{"compound": "NiSi(010) (clean surface, Pnma indexing, b = shortest axis)", "system": "surface Ni atom (bonded to 4 Si, and to Cl of the adsorbate; 0.2 Å above the adsorbate-free surface's top heavy atom) beside intact adsorbed AlMeCl2, at a coverage of 0.89/nm²", "method": "RPBE ΔSCF on r2SCAN+rVV10 geometries", "remark": "its lab check passed, but had no case like this; the thin slab distorts; the surface is metastable, as it has a lower form; its calibration, in a metal, may not carry over; at best metastable, as a reacted form is lower", "binding energy of the Ni 2p3/2 photoemission line (zero at the Fermi level, calibrated using one measured line) [eV]": 852.85}
{"compound": "bare Ni(111)", "system": "surface Ni atom (bonded to H and 9 Ni; level with the adsorbate-free surface's top heavy atom; one of 2 alike) beside the adsorbed product of the step NH3 → NH2* + H* (NH3 dissociates at a bond to H), coverage 1.20 per nm²", "method": "r2SCAN ΔSCF on r2SCAN+rVV10 geometries", "remark": "its calibration, in a metal, may not carry over; the product may have lower forms; about the mean of a spin-split line", "binding energy of the Ni 2p3/2 photoemission line (zero at the Fermi level, calibrated using one measured line) [eV]": 851.91}